Computed values

gallium nitride (110) [F-43m]/lead sesquioxide (100) [P21/c] heterointerface by r2SCAN+rVV10 with HSE06 band edges -> Ev(GaN) - Ev(Pb2O3) 0.273 eV, Ec(GaN) - Ec(Pb2O3) 1.29 eV
lutetium selenide (Lu2Se) [P63/mmc] by r²SCAN -> shear modulus 46 GPa, modulus of elasticity in tension 111 GPa
film of Pd4Se (001) [P-421c] on copper (100) [Fm-3m] by r2SCAN+rVV10 -> work of separation 3.42 J/m2, shortest nearest-neighbour distance across the interface 2.43 Å, work function difference (Pd4Se minus Cu) 0.231 eV
I41md NbAs(101) on C2/m MnPS3(001) by r2SCAN+rVV10 (remark: this method failed a lab check: work of separation) -> work of separation 0.441 J/m2
film of gold (100) [Fm-3m] on barium cerate (010) [Pnma] by r2SCAN+rVV10 -> shortest nearest-neighbour distance across the interface 2.22 Å, interface dipole potential step ΔV 2.08 eV
tin selenide/WSi2N4 vdW heterojunction by r2SCAN+rVV10 -> interlayer adhesion energy 19.1 meV/Å², vdW gap width 3.39 Å, potential step due to the interface dipole 0.222 eV
film of nickel (100) [Fm-3m] on molybdenum trioxide (100) [Pnma] by r2SCAN+rVV10 -> shortest nearest-neighbour distance across the interface 1.89 Å, interface dipole potential step ΔV -1.45 eV
P6/mmm TaB2(0001) on I-42m Cu2WS4(001) by r2SCAN+rVV10 with HSE06 band edges (remark: this method failed a lab check: a barrier's change between two metals on one substrate) -> electron barrier height 0.788 eV, hole barrier height 1.51 eV